tetragonal TiNb5Mo4Co2 (I4mm) by SevenNet-0 (machine-learned potential) → formation energy per atom -0.20 eV atom⁻¹
orthorhombic LiSrHTa2O7 (Ama2) by DFT (PBEsol) → formation energy per atom -2.71 eV atom⁻¹
NaCl-type tin arsenide, neutral interstitial H, periodic cell with 32 atoms by r2SCAN meta-GGA → electronic density of states near the Fermi level (within about 0.4 eV) 0.319 states/eV per atom
hexagonal Zr2Ta3Ir (P63/mmc) by MACE-MPA-0 (machine-learned potential) → lowest optical-branch frequency at the BZ center (negative for an imaginary mode) 49.28 cm⁻¹
orthorhombic TaNb2Mo3(100) surface (Pmma), 9.1 Å thick film by HSE12s+SOC (remark: doubtful) → electronic density of states near the Fermi level (within about 0.2 eV) 0.688 states/eV per atom
tetragonal Ti4NiAg (P4/mmm) by EAM (force field) → elastic constant C44 61.76 GPa, Hill-averaged Poisson ratio 0.352, polycrystalline longitudinal sound velocity 5.025 km s⁻¹, aggregate shear-wave velocity VS 2.400 km s⁻¹, θD from the mean sound velocity 314.7 K
V2MoMn (Pmma) by vdW-DF → electronic density of states near the Fermi level (within about 0.4 eV) 0.642 states/eV per atom
rhombohedral yttrium monoxide(11-20) surface (R-3m), 10.7 Å thick film by DFT-LDA → E_vac − EF 2.85 eV
orthorhombic CaThBr6 (Pmma), nanosheet, 1-layer by HSEsol+SOC (remark: doubtful: a label or description may not fit the structure that was computed) → ionization potential 7.13 eV
monoclinic Ag2AsS3 (Cm), S-site Cl (next to 2 Ag and 2 As), 1 out of 15 by DFT (PBEsol) → substitution energy -0.71 eV
tetragonal Ti5S4 (I4/m) by DFT (PBEsol) → atomic volume 15.9 Å^3/atom
tetragonal Ti5Ga11 (P4mm), Ti-site Nb (site 5 of 5), doped with 20% niobium by LAK → electronic density of states near the Fermi level (within about 0.4 eV) 0.348 states/eV per atom
Be2SnSiSb4 (I-4) by MS1 (remark: doubtful: the gap is so narrow that the bands may be inverted) → effective mass of electrons 0.26 m_e
2H-BaNiO3 (P63/mmc), Pd substituting for Ni, 1 in 6 by r2SCAN meta-GGA → length of lattice vector a 5.657 Å, c lattice constant 4.869 Å, average distance from the dopant site to its 6 nearest neighbors 2.004 Å, ΔV_atom/V_atom 2.088 %
orthorhombic Fe2AgS3 (Cmce), Ag-site Zn, 1 out of 4 by vdW-DF (remark: doubtful: it includes the strain energy of another functional's geometry) → substitution energy -0.50 eV
tetragonal TiCoNiCu (P4mm) by EAM (force field) → lowest optical-branch frequency at the BZ center (negative for an imaginary mode) 183.5 cm⁻¹